Calculated properties

| compound | space group | system | functional | result | experimental value |
|---|---|---|---|---|---|
| FeTaTe4 | P2/m | - | rev-vdW-DF2 | unit-cell parameter a 6.216 Å; length of lattice vector b 3.680 Å; c lattice constant 6.740 Å; volumetric mass density 8.047 g/cm3; average nearest-neighbour interatomic distance 2.648 Å; conventional unit-cell parameter β 90.54 degrees | FeTaTe4 (α, C2/m): density = 8.358 g/cm³ (single crystal, 295 K, single-crystal X-ray diffraction) |
| Ta2Nb4C3 | C2/m | C2/m order with 50% unlike pairs | DFT-LDA | volume 13.5 Å³/atom | - |